Simulation summary

Q: What does r²SCAN give for Sn substituting for Ga in TlSe-type InGaSe2 [I4/mcm] (1 in 8)?
A: The lattice constant a is 8.342 Å, the lattice constant c is 6.173 Å, the mean distance from the doped site to its 4 nearest neighbours is 2.541 Å and the change in volume per atom is 3.921 %.

Q: What does r²SCAN give for a Mn substitutional on Sc in ScFe2CP [Cmcm] (1/6 substitution) (remark: doubtful: the cells may be in different spin or electronic states, so their differences needn't come from the stated change)?
A: The lattice constant a is 3.471 Å, the lattice constant b is 10.38 Å, the lattice constant c is 6.478 Å, the mean distance from the doped site to its 4 nearest neighbours is 2.342 Å and the change in volume per atom is 1.445 %.